{"formula": "Cu2ZrGeO6", "sg": "P-1", "xc": "r2SCAN", "cell volume per atom [Å³ per atom]": 11}
{"formula": "BaCu2Te2", "sg": "I4/mmm", "xc": "r2SCAN+rVV10", "cell volume per atom [Å³ per atom]": 25}
{"formula": "Mn3Co4Ge(112) surface", "sg": "P4/mmm", "xc": "r2SCAN", "work function Φ [eV]": 4.4}
{"formula": "Hf3Ti2N6", "sg": "C2/m", "case": "double counting: fixed, bands: pbesol, kelvin: 600", "xc": "PBEsol+DMFT at 600 K with a fixed double counting, paramagnetic", "Eg (DMFT, paramagnetic) [eV]": 0.0, "correlation-induced mass enhancement calculated with DMFT": 1.13, "γ_DMFT per f.u. [mJ/(mol K²)]": 8.8, "max. long-lived local moment mz (DMFT, PM phase) [Bohr magnetons]": 0.12, "largest instantaneous local magnetic moment along one axis from DMFT [Bohr magnetons]": 1.41}
{"formula": "dhcp Co", "sg": "P63/mmc", "case": "double counting: fixed, kelvin: 600", "xc": "r2SCAN+DMFT at 600 K with a fixed double counting", "DMFT magnetic-ion character of the band-edge states (lesser of the two edge values, 0 if there is no gap or a broad band defines it) [%]": 0.00}
{"formula": "Cu9Ge", "sg": "P4/mmm", "xc": "r2SCAN", "net magnetization [μB per atom]": 0.0}
{"formula": "Mn3F8", "sg": "P-1", "xc": "r2SCAN+U", "bulk modulus B [GPa]": 36}
{"formula": "Na3Fe5O12", "sg": "I41/acd", "xc": "r2SCAN+U", "shear modulus [GPa]": 45, "Young's modulus [GPa]": 116}
{"formula": "ZrCoRh2", "sg": "P4/mmm", "xc": "PBEsol", "shear modulus [GPa]": 105, "Young's modulus [GPa]": 271}
{"formula": "Mn3CH", "sg": "C2", "xc": "r2SCAN", "calculated density [g/cm3]": 6.26, "ΔE vs. competing phases [meV atom⁻¹]": 77, "E_coh per atom [eV/atom]": 3.97, "D(EF) [per eV per atom]": 0.35}
{"formula": "Co2ZnGe(10-10) surface", "sg": "P-6m2", "xc": "r2SCAN", "surface formation energy [J m-2]": 1.0}
{"formula": "Cd2AlAsS2", "sg": "R3m", "xc": "r2SCAN+rVV10", "Young's modulus [GPa]": 62}
{"formula": "Mo2MnAl2B2", "sg": "Cmmm", "xc": "r2SCAN", "calculated density [g/cm3]": 6.48, "ΔE vs. competing phases [meV atom⁻¹]": 34, "E_coh per atom [eV/atom]": 5.29, "D(EF) [per eV per atom]": 0.30}
{"formula": "Be2Sb2O7", "sg": "P-1", "xc": "r2SCAN", "shear modulus [GPa]": 84, "Young's modulus [GPa]": 215}
{"formula": "TiP2S6", "sg": "Fdd2", "xc": "r2SCANh", "theoretical bandgap [eV]": 2.3}
{"formula": "Ti3Mn3GeSi2", "sg": "P-62m", "xc": "PBEsol", "bulk modulus B [GPa]": 200}
{"formula": "ZrTa3Fe7Co", "sg": "P3m1", "xc": "PBEsol", "cell volume per atom [Å³ per atom]": 13}
{"formula": "MgVN2", "sg": "P2/c", "xc": "r2SCAN", "cell volume per atom [Å³ per atom]": 9}
{"formula": "Ta6NbBi(001) surface", "sg": "Pmm2", "xc": "r2SCAN", "surface formation energy [J m-2]": 2.2}
{"formula": "Ta2PtSn3", "sg": "P-3m1", "xc": "r2SCAN", "calculated density [g/cm3]": 10.82, "ΔE vs. competing phases [meV atom⁻¹]": 98, "E_coh per atom [eV/atom]": 5.42, "D(EF) [per eV per atom]": 0.53}
{"formula": "CaY6Co7C7", "sg": "P42/mmc", "case": "double counting: fixed, bands: r2scan, kelvin: 600", "xc": "r2SCAN+DMFT at 600 K with a fixed double counting, paramagnetic", "Eg (DMFT, paramagnetic) [eV]": 0.0, "max. long-lived local moment mz (DMFT, PM phase) [Bohr magnetons]": 0.72, "largest instantaneous local magnetic moment along one axis from DMFT [Bohr magnetons]": 1.52}
{"formula": "LiCo4Mn5Al5P5N20", "sg": "I-4", "xc": "r2SCAN", "net magnetization [μB per atom]": 0.3}
{"formula": "W2CrCu3", "sg": "P4mm", "xc": "r2SCAN", "net magnetization [μB per atom]": 0.0}
{"formula": "Ti3VFe4Sb4", "sg": "I-42m", "xc": "r2SCAN", "net magnetization [μB per atom]": 0.2}